Simulation summary

Crystal & Symmetry & Method & Remark & Energy of mixing from Zr2C and Ta2C in the P-3m1 structure [meV/atom] \\
\hline
ZrTa$_7$C$_4$ & P3m1, No. 156 & hybrid DFT (HSE06) & doubtful & 12.93 \\